Computed values

r²SCAN predicts that monoclinic BBi3N (space group P2) (without spin polarization) has a calculated band-gap energy of 0.00 eV.
HSE06 gives rhombohedral Cs3Ag3Sb2 (space group R-3m) a calculated band-gap energy of 1.78 eV.
HSE06 predicts that Sr2PtO (space group R-3m) has a calculated band-gap energy of 0.65 eV.
r2SCAN+rVV10 gives monoclinic NbTcCl6 (space group C2) a calculated band-gap energy of 0.66 eV.